DFT results

1. Zn7Al (P-6m2): r²SCAN R at λ = 450 nm 85 %, R at λ = 550 nm 82 %, R at λ = 633 nm 80 %, R at λ = 650 nm 79 %
2. ScIrZn2 (Pmmn, #59): r²SCAN incompressibility 137 GPa
3. Mg6AuGa2 (P-62m, #189): r²SCAN abs. cross section per particle volume (small sphere in water, 400–700 nm) 9.1 μm²/μm³, abs. cross section per particle volume (small sphere in water, 700–1350 nm) 2.7 μm²/μm³
4. Sr2Rh3Bi4 (Fmmm): r2SCAN+rVV10 principal EFG component Vzz at the Sr site 6.14 ×10²¹ V/m², η of the EFG at Sr 0.19, Sr quadrupolar coupling constant CQ (absolute value) 45.3 MHz, highest ν_NQR(Sr) 7.52 MHz, principal EFG component Vzz at the Bi site -44.7 ×10²¹ V/m², η of the EFG at Bi 0.19
5. CsCe2CuTe4 (Cmcm, #63): r2SCAN+rVV10 calculated Eg^dir 0.72 eV, calculated band gap in the presence of spin-orbit coupling 0.64 eV
6. K3AlO3 (C2/m, #12): r²SCAN mean net atomic charge of K from Bader analysis 0.82 e, mean net atomic charge of Al from Bader analysis 2.52 e, mean net atomic charge of O from Bader analysis -1.66 e
7. Ca3PdGa3Sn2 (P-62m): r²SCAN abs. cross section per particle volume (small sphere in water, 400–700 nm) 17 μm²/μm³, abs. cross section per particle volume (small sphere in water, 700–1350 nm) 4.6 μm²/μm³
8. K2OsF6 (P-3m1): r²SCAN largest magnetic moment from the spin density integrated over an atomic sphere 1.04 Bohr magnetons